Crystal; System; Theory; Remark; NQCC C_Q for ¹⁷O [MHz]
amorphous InGaZnO4 (cooled at 270 K/ps); "O atom (bonded to 1 Ga and 3 Zn; 3.17 Å from the defect) at an O vacancy (charge 0; the missing O was bonded to 1 In and 2 Zn; nearest metals Zn at 1.7 Å, Zn at 1.7 Å, In at 2.5 Å, Ga at 3.6 Å and Zn at 3.6 Å)"; HSE06 on r²SCAN geometries; "such values missed their lab check; a learned potential made the glass"; -3.55